Calculated properties

When the reaction O-Si(nPr)(OMe)2* + H2O → O-Si(nPr)(OH)(OMe)* + MeOH (co-reactant's ligand exchange; following O-H* + Si(nPr)(OMe)3 → O-Si(nPr)(OMe)2* + MeOH; the grafted Si is bonded to one O of the surface) on a-SiO2 surface, OH coverage 4.1 nm⁻² (surface supercell of 1.45 nm²) is calculated with transition-state theory on ωB97M-V//r²SCAN+rVV10 with a CCSD(T) cluster correction (remark: r2SCAN+rVV10 missed its lab check on barriers; one patch of a glass that a learned potential made), the log10 of the rate of crossing the barrier in s⁻¹ (from the gas at 1 Torr, per free site, 100 °C) is -9.4, the log10 of the rate of crossing the barrier in s⁻¹ (from the gas at 1 Torr, per free site, 200 °C) is -7.2, the log10 of the rate of crossing the barrier in s⁻¹ (from the gas at 1 Torr, per free site, 300 °C) is -5.7, the log10 of the rate of crossing the barrier in s⁻¹ (from the gas at 1 Torr, per free site, 400 °C) is -4.7, the log10 of the rate constant of crossing the barrier in s⁻¹ (from the adsorbed state, 100 °C) is -2.3 and the log10 of the rate constant of crossing the barrier in s⁻¹ (from the adsorbed state, 200 °C) is 0.6.

We ran transition-state theory on HSE06-D3(BJ)//r²SCAN+rVV10 on the etch step (*Si)(*SiH)2SiH + NH3(g) → (*SiH)2SiH(NH2) + *SiH (NH3 breaking the Si-Si back bond) on Si(110), with one H on each top Si atom (1.25 nm² cell) (remark: r2SCAN+rVV10 missed its lab check on barriers) and found that its log10 of the rate of crossing the barrier in s⁻¹ (from the gas at 1 Torr, per free site, 25 °C) is -14.7, its log10 of the rate of crossing the barrier in s⁻¹ (from the gas at 1 Torr, per free site, 250 °C) is -7.4, its log10 of the rate of crossing the barrier in s⁻¹ (from the gas at 1 Torr, per free site, 600 °C) is -3.4 and its log10 of the rate constant of crossing the barrier in s⁻¹ (from the adsorbed state, 25 °C) is -9.1.